{"compound": "AlLi3SrTe4", "space_group": "P-43m", "system": "biaxial ε∥ = -2%, (001) plane", "method": "DFT (PBE)", "calculated band gap [eV]": 1.43}
{"compound": "Al2LaO6Y", "space_group": "P4/mmm", "method": "HSE06@PBE", "calculated band gap [eV]": 4.91}